Simulation summary

Q: What does rSCAN give for TlYTe$_{2}$ (I4/mcm)?
A: The calculated minimum vertical band gap is 1.407 eV.

Q: What does r²SCAN+rVV10 give for CsLiCrO$_{4}$ (F-43m)?
A: The calculated minimum vertical band gap is 3.294 eV.